According to ωB97X-D3(BJ), the gas-phase oxidative addition WCp2 + HF → WHCp2F has a ΔS_rxn at 298 K and 1 bar of -156.8 J/(mol K) and a reaction zero-point energy change ΔE_ZPE of 12.3 kJ mol⁻¹. At the r2SCAN+rVV10 level, vacancy-compensated Sc-doped Pca2₁ ZrO2, Sc on 12.5% of cation sites and vacancies on 3.12% of O sites ((001) film, 0% biaxial strain, Zr28Sc4O62 SQS cell, homogeneous polarization switching via the tetragonal phase) shows a transition-state cell volume normalized per cation site of 33.73 Å³ and a calculated energy band gap (at the transition state) of 4.25 eV. At the HSE06 hybrid DFT level, a Ca–Cu defect pair (Ca_Al–Cu_i) in alpha-aluminum oxide (charge +2, spin 1, about C1 symmetry, nucleus: Al with 6 O at 1.80 to 1.99 Å and 1 Cu at 2.27 Å, 2.27 Å from the atom with the most spin) shows a ²⁷Al nuclear quadrupole coupling constant (NQCC) of -1.12 MHz, a η of 0.48, a ∫(ρ↑ − ρ↓) dV over the atom's Voronoi cell of -0.006 electrons, a s-orbital spin population in the atom's PAW sphere of -0.001 electrons, a spin-up minus spin-down p occupation in the atom's PAW sphere of -0.002 electrons and a d-orbital spin population in the atom's PAW sphere of -0.001 electrons. At the RPBE + harmonic transition-state theory level, migration of the I interstitial in nickel (Ni) (space group Fm-3m, no. 225) (ferromagnetic, at rest I takes a site of Ni and pushes that atom out, under 1 bar of I2, as if the solution stayed dilute and no compound formed) (remark: not checked against measurements; the lowest interstitial has a host atom off its site, which may take a high barrier to reach; in the undisturbed crystal it would dissolve less, bind to vacancies more strongly and perhaps move faster; the small cell strains the interstitial, raising its energy; the small cell strains the saddle, raising its energy) shows a base-10 logarithm of the permeability in atoms per meter per second at 100 °C of -83.5, a base-10 logarithm of the permeability in atoms per meter per second at 400 °C of -38.3 and a base-10 logarithm of the permeability in atoms per meter per second at 800 °C of -17.3. At the r2SCAN+rVV10 level, (Y, Mo)-codoped t-ZrO2 (P42/nmc) with dopants on 6.25% and 3.12% of cation sites, respectively (no applied stress, one SQS realization with cell contents Zr29Y2MoO64) shows an average effective coordination number of Y of 7.7, a mean interatomic distance from Y to its bonded neighbors of 2.309 Å, an average effective coordination number of Zr of 6.7, a mean interatomic distance from Zr to its bonded neighbors of 2.156 Å, an average effective coordination number of Mo of 4.0 and a mean interatomic distance from Mo to its bonded neighbors of 1.800 Å. According to HISS, an O interstitial near the Al2O3/Al0.25Ga0.75N(0001) interface (0.5 Å into the Al0.25Ga0.75N from interface 1, the Ga face, (0001), of Al0.25Ga0.75N against Al2O3, bonded to 1 Al + 3 Ga at charge +2, bonded to 1 Al + 2 Ga at charge -2, Fermi level at the VBM of Al0.25Ga0.75N, against O2 molecules) (remark: one site in one model; includes a wider rearrangement of the stack; its depth differs with its charge; not checked against measurements) has a formation energy of the defect with charge q = -1 of 4.36 eV. According to PBEsol on r2SCAN geometries, Cd impurity in molybdenum phosphide (MoP) (space group P-6m2, no. 187) (Δμi ≤ 0 and vacancy E_f ≥ 0 as the only bounds on the rich limits, no limits from other compounds) (remark: the same calculation in r2SCAN missed its lab check) has an equilibrium activation energy Q for diffusion via P vacancies in the Mo-rich limit, measured from its lowest-energy site of 3.45 eV and an equilibrium activation energy for diffusion by the P vacancy mechanism, relative to its most stable site (P-rich limit) of 6.64 eV. At the HSE06 hybrid DFT level, a Pd-for-Ge substitution (PdGe) in tetragonal germania (chemical potentials referenced to the elemental phases) (remark: a hybrid suits this metal reservoir poorly; not checked against measurements) shows a midgap formation energy of 4.35 eV, a preferred defect charge q with the electron chemical potential at mid-gap of 0.00 e, a defect formation energy at the valence band maximum (q = 0) of 4.35 eV and a defect formation energy at the valence band maximum (q = -1) of 7.25 eV. According to r2SCAN ΔSCF on r2SCAN+rVV10 geometries, a C atom (bonded to 3 H and C; one of 4 alike) of intact adsorbed Zr(NEtMe)4 on adsorbate-free cubic-phase TaN(100) with structural distortion (surface coverage 0.65 nm⁻²) (remark: not checked against measurements; the thin slab distorts; the surface is metastable, as it has a lower form; the slab is probably too thin, so it may be 0.4 eV off; the hole is probably overscreened in this small cell; a charge-transfer final state, so the main line may lie higher) has a core-level C 1s binding-energy shift (relative to C bonded to 3 H and C in gaseous Zr(NEtMe)4, after adding the adsorbate-free surface's work function) of -0.32 eV and a final-state (screening) part of the C 1s shift (relative to C bonded to 3 H and C in gaseous Zr(NEtMe)4, after adding the adsorbate-free surface's work function) of -1.25 eV. According to HSE06 hybrid DFT, a C dangling bond (backed by three Si) with added H near the interface of nitrided SiO2 on 4H-SiC(11-20) (distance 0.8 Å from interface 1 into 4H-SiC) (remark: one site in one model) has a total spin moment in charge state 0 of 0.00 μB. At the r2SCAN ΔSCF on r2SCAN+rVV10 geometries level, a C atom (bonded to 3 H and N; one of 6 alike) of intact adsorbed HfCp(NMe2)3 on hydroxylated monoclinic HfO2 (001) facet with 7.6 μ-OH groups per nm² (surface coverage 0.95 nm⁻²) (remark: not checked against measurements; partly dissociated, with a bond stretched by over 18%; at best metastable, as a reacted form is lower) shows a binding-energy shift of the C 1s photoelectron line from that of C with 3 H and one N as bonded neighbours in the gaseous HfCp(NMe2)3 precursor of -0.55 eV, a C 1s core-electron binding-energy shift excluding final-state screening, relative to C coordinated by 3 H and N in gas-phase HfCp(NMe₂)₃ of 0.35 eV and an electronic relaxation component of the C 1s core-electron binding energy (CEBE) shift from C coordinated by 3 H and one N in gas-phase (C5H5)Hf[N(CH3)2]3 of -0.90 eV. According to r2SCAN+rVV10, a single gold adatom on platinum (111) subjected to 3% in-plane biaxial compression (remark: the adatom is partly embedded, or the surface buckles under it; probably depends on the cell's size) has a shortest adatom–Pt bond length at the global-minimum site of 2.66 Å, an elevation above the unadsorbed surface's outermost atom at the energetically lowest site of 2.21 Å, a Bader charge at the most stable site of 0.03 e and an abs(μ_spin) on the adatom (Hirshfeld, lowest site) of 0.00 μB. According to harmonic transition-state theory on RPBE//rev-vdW-DF2, the elementary step NH3(ads) → NH2(ads) + H(ads) on Mo(110) at a toluene precoverage of 1.1 nm⁻² (cell cross-section 1.75 nm^2) (remark: any barrier to entering the layer is left out) has a log10 of the unblocked reaction probability per gas-surface encounter at 300 °C (no blocking by the layer) of -5.4. According to r2SCAN+rVV10//rev-vdW-DF2, the reaction SiH3CH3* → SiH2CH3* + H* on Ni-terminated δ-Ni2Si(100) (axes b < a < c) precovered with 5.7 Cl per nm² (1.05 nm² cell) (remark: not checked against measurements; the layer rearranges into a higher form than its reference, and a lower one may exist) has a reaction energy for separately adsorbed reactants and products of -0.21 eV. According to HSE06 hybrid DFT, a Li–vacancy defect pair (LiMg–VMg) in periclase (magnesium oxide) (charge -1, spin 1, about C2v symmetry, nucleus: O with 6 Mg at 2.09 to 2.15 Å, 2.89 Å from the atom with the most spin, mean of 2 alike) has a ¹⁷O A_iso of -2.23 MHz, an axial component of the ¹⁷O hyperfine tensor, (A∥ − A_iso)/2 of -3.39 MHz, a ¹⁷O nuclear quadrupole coupling e²Qq/h of -0.84 MHz, a η of 0.55, a ∫(ρ↑ − ρ↓) dV over the atom's Voronoi cell of 0.037 electrons and a s-orbital spin population in the atom's PAW sphere of 0.001 electrons. At the ωB97M-V//r2SCAN+rVV10 level, the ligand transfer F* + AlCl(CH3)2 → Cl* + AlF(CH3)2, which hands Cl to a top Hf atom (originally bonded to 6 F) on (-111) HfF4 (1.78 nm^2 surface supercell) (remark: r2SCAN+rVV10 missed its lab check on barriers; a higher saddle may lie on the way; a lower path may exist) shows a forward activation barrier starting from the adsorbed reactant of 0.12 eV, a transition-state energy relative to the separated reactants of -1.58 eV and an Ea,rev (from the adsorbed products) of 0.09 eV. According to HSE06 hybrid DFT, an Al vacancy near the interface of pseudomorphic Al0.5Ga0.5N on GaN(0001) (1.6 Å into the Al0.5Ga0.5N from interface 1, the Ga face, (0001), of GaN against Al0.5Ga0.5N, at a site bonded to 4 N) (remark: one site in one model; the defect moves or rebonds away from this site; this method missed its lab check) has a defect transition level (+3/0) above EV of GaN of 0.87 eV, a CTL (+3/0) depth below the GaN CBM of 2.35 eV, a defect transition level (+3/0) above EV of Al0.5Ga0.5N of 1.19 eV and a CTL (+3/0) depth below the Al0.5Ga0.5N CBM of 2.96 eV. According to LAK on r2SCAN geometries, an O atom (bonded to 2 In and 1 Ga; 3.19 Å from the defect) at interstitial H (charge -1; as H on metal; nearest metals In at 1.9 Å, In at 1.9 Å, Ga at 2.6 Å, In at 3.2 Å and Ga at 3.3 Å) in amorphous In-Ga-O with In:Ga = 2:1 (remark: such values missed their lab check; a learned potential made the glass; usually not the lowest form at this charge; includes a lasting rearrangement of the glass) has a ¹⁷O quadrupolar coupling constant C_Q of 3.38 MHz. At the harmonic transition-state theory on r2SCAN+rVV10//rev-vdW-DF2 level, the reaction CH3OH* → CH3* + OH* on Al/Cu-terminated η2-CuAl(001) (axes b < c < a) (remark: the same calculation in rev-vdW-DF2 missed its lab check on barriers) shows a log10 of the forward rate constant in s⁻¹ at 200 °C of 1.1, a log10 of the forward rate constant in s⁻¹ at 300 °C of 3.2, a log10 of the forward rate constant in s⁻¹ at 400 °C of 4.8, a log10 of the reverse rate constant in s⁻¹ at 300 °C, per site at unit coverages of -11.6 and a log₁₀ of the surface reaction probability per collision from the gas phase at 300 °C of -3.7. According to PBEsol ΔSCF on r2SCAN+rVV10 geometries, a C atom (in a molecule with no bond to the surface; bonded to H, O and 2 C) of intact adsorbed AlMe2(OiPr) on Ru(0001) fully covered with fcc-site H (surface coverage 0.99 nm⁻²) (remark: not checked against measurements; at best metastable, as a reacted form is lower) has a core-level C 1s binding-energy shift (relative to C bonded to H, O and 2 C in gaseous AlMe2(OiPr), after adding the adsorbate-free surface's work function) of -1.62 eV. According to DFT (PBEsol), the [11-2]-oriented open step on the titanium-terminated (111) face of titanium nitride (TiN) (space group Fm-3m, no. 225) (unreconstructed, one layer high, from the vicinal (7 11 9) surface with terraces 13.4 Å wide, lowest-energy edge termination in PBEsol at midway chemical potentials, whose least coordinated atom is Ti with 3 neighbours, with 1 more N atom per period than the crystal and its terraces would have, mean over the Ti atoms with 3 neighbours within 2.53 Å) has an atomic shift from the bulk-truncated position perpendicular to the vicinal plane (positive toward the vacuum) of -0.12 Å, an average relative bond-length change Δd/d_bulk of -4.3 % and an εd − EF (occupied states only) of -2.57 eV. At the PBEsol on HSE06 geometries level, a Nb–O defect pair (Nb_Zr–O_i) in m-zirconium dioxide (charge 0, spin 1/2, about C1 symmetry, nucleus: Zr with 7 O at 2.06 to 2.30 Å, 3.13 Å from the atom with the most spin) (remark: this charge is never the stable one; the isotropic part is numerically unsure by about 3 MHz; the isotropic part lacks core polarization) shows a ⁹¹Zr isotropic hyperfine coupling constant of 5.54 MHz. According to PBEsol on r2SCAN geometries, Sc impurity in dimolybdenum carbide (Mo2C) (space group Pbcn, no. 60) (Δμi ≤ 0 and vacancy E_f ≥ 0 as the only bounds on the rich limits, no limits from other compounds) (remark: the same calculation in r2SCAN missed its lab check) has an equilibrium activation energy for diffusion by the Mo vacancy mechanism, relative to its most stable site (Mo-rich limit) of 5.64 eV and an equilibrium activation energy Q for diffusion via Mo vacancies in the C-rich limit, measured from its lowest-energy site of 5.34 eV. According to harmonic transition-state theory on optB88-vdW//rev-vdW-DF2, the reaction SiH3CH3* → CH3* + SiH3* on Ru/Si-terminated CsCl-type RuSi(110) precovered with 7.2 Cl per nm² (cell cross-section 0.97 nm^2) (remark: the same calculation in rev-vdW-DF2 missed its lab check on clean surfaces' barriers; the layer rearranges into a higher form than its reference, and a lower one may exist; the barrier may be too high, as the path starts above the reactants' lowest state; the surface itself rearranges) has a log10 of the forward rate constant in s⁻¹ at 200 °C of -3.4, a log10 of the forward rate constant in s⁻¹ at 300 °C of -0.7 and a log10 of the forward rate constant in s⁻¹ at 400 °C of 1.3.